First-principles data

At the r²SCAN level, N substituting for S (next to 1 S) in FeMg3S8 (R-3) (12.5% N) (remark: doubtful: the moment doesn't fit the electron count, so bands are partly filled on this k-mesh) shows a total magnetic moment per cell of 2.091 Bohr magnetons and a largest local spin magnetic moment μ_spin of 1.729 Bohr magnetons.
At the GGA-PBE level, a substitutional Zn impurity at the Al site in AlGaO3 (R-3) (x_Zn = 12.5%) shows a total magnetic moment per cell of 1 Bohr magnetons and a largest local spin magnetic moment μ_spin of 0.114 Bohr magnetons.
According to r²SCAN, a substitutional Ge impurity at the Sb site in AgRbCsSbCl6 (F-43m) (1 out of 4) (remark: doubtful) has an energy of substitution of 0.43 eV.
At the r2SCAN+D3(BJ)-ATM level, SnZrLaKO6 (I4/mmm) shows a formation energy from the elements of -2.99 eV/atom.
At the optB86b-vdW level, the (11-20) face of CdPbSSe (R3m) (6.1 Å thick film) (remark: doubtful: it includes the strain energy of another functional's geometry) shows a specific surface energy of 0.52 J/m².
According to rVV10, MoCrW2O12 (Cm) has a cell volume per atom of 12.7 Å³ per atom.
At the mBJ level, Zn3MgSe4 (P-43m) shows a CBM effective mass of 0.21 m0.
According to GGA-PBE, the (11-20) surface of ScAlN2 (R-3m) (6.1 Å film) has a CBM depth below vacuum of 2.75 eV.
According to PET-OMAD-S (machine-learned potential), the (11-20) face of Ru2ZrHfSb2 (R3m) (4.4 Å thick film) has a specific surface energy of 1.48 J/m².
According to HSE06@PBE, ZnCd3Te4 (P3m1) has a computed widest gap in the density of states around EF of 1.284 eV and a computed occupied-unoccupied gap of 1.284 eV.
At the RPBE level, Si substituting for Al (site 2 of 4) in Al4HfZrC5 (Cm) (1 in 12) (remark: doubtful: it includes the strain energy of another functional's geometry) shows an energy of substitution of -0.91 eV.
According to GGA-PBE, the (010) face of scandium sesquiselenide (Pnma) (7.6 Å thick film) has a mean distance to the closest neighbouring atom of 2.637 Å, a distance between the top and bottom atomic planes of the slab of 7.027 Å and a closest atom–atom distance of 2.603 Å.
According to PBE+D3(BJ), a neutral Te vacancy (site 2 of 6) in BiSb3Te6 (Cm) (calculated in a cell of 30 atoms) has an average outward displacement of the defect's nearest neighbors of -0.150 Å and a largest host-atom relaxation distance of 0.154 Å.
According to GGA-PBE, Ni2PdPtSi3Ge (Pm) (remark: doubtful: it includes the strain energy of another functional's geometry) has a formation energy from the elements of -0.49 eV/atom.
According to revPBE, the (100) surface of Ga2AlNP2 (Imm2) (3.6 Å film) (remark: doubtful: it includes the strain energy of another functional's geometry) has a specific surface energy of 0.55 J/m².
According to GGA-PBEsol, neutral H in an interstitial position in ZrHfPb2O6 (R3m) (calculated in a cell of 30 atoms) has a total magnetic moment per cell of 1 Bohr magnetons.